{"formula": "ZrSnTe4", "sg": "P2/m", "xc": "PBE+D3(BJ)", "density of states within about 0.2 eV of the Fermi level [states/eV per atom]": 0.459}
{"formula": "Pb6SnGeI16", "case": "sheet", "xc": "r²SCAN+D3(BJ)", "electron affinity [eV]": 3.66}
{"formula": "B2 RuAl", "sg": "Pm-3m", "case": "neutral Al-on-Ru antisite, 32-atom cell, Ru-rich", "xc": "DFT-PBEsol", "formation energy [eV]": 1.40}
{"formula": "orthorhombic ruthenium diboride", "case": "neutral B interstitial, in the boron-rich limit, using a cell of 24 atoms", "xc": "MACE-MPA-0 (machine-learned potential)", "formation energy [eV]": 2.12}
{"formula": "RhCo", "sg": "R-3m", "case": "(10-10) surface, 6.1 Å film", "xc": "DFT-r2SCAN", "remark": "doubtful: it includes the strain energy of another functional's geometry", "surface energy [J/m2]": 2.33}
{"formula": "ZnTe", "sg": "F-43m", "case": "(110) surface, 10.9 Å film", "xc": "WC", "remark": "doubtful: it includes the strain energy of another functional's geometry", "surface energy [J/m2]": 0.40, "experiment": "surface energy = 0.56 J/m² ((110) face, fracture energy, fracture experiments)"}
{"formula": "Mg3Se2S", "sg": "Cmc21", "case": "(010) surface, 10.8 Å film", "xc": "DFT-r2SCAN", "calculated smallest direct gap [eV]": 3.385}
{"formula": "LaTiSi2", "sg": "Pmc21", "xc": "DFT-PBE", "lattice constant a [Å]": 3.731, "lattice constant b [Å]": 6.303, "lattice constant c [Å]": 7.230, "density [g/cm³]": 4.745, "mean distance to the nearest neighbour [Å]": 2.617, "shortest distance between two atoms [Å]": 2.403}
{"formula": "MnAlO2Cl2", "sg": "Pmm2", "xc": "DFT-HSE06", "magnetic moment [μB/atom]": 0.67}
{"formula": "CdInGaSe4", "sg": "I-4", "xc": "MACE-MPA-0+D3(BJ) (machine-learned potential)", "volume [Å³/atom]": 27.0}
{"formula": "Sr2MgB2S6(100)", "sg": "C2/m", "case": "14.5 Å thick film", "xc": "RPBE", "calculated band gap [eV]": 1.61}
{"formula": "ThCr2Si2-type BaZn2P2(101)", "case": "3.8 Å thick film", "xc": "DFT-PBEsol", "mean distance to the nearest neighbour [Å]": 2.482, "distance between the film's outermost nuclei [Å]": 2.262, "shortest distance between two atoms [Å]": 2.325}